Simulation summary

When AlBaLaO<sub>4</sub> (space group I4mm) is calculated with HSE06 hybrid DFT, the computed smallest direct gap is 4.336 eV.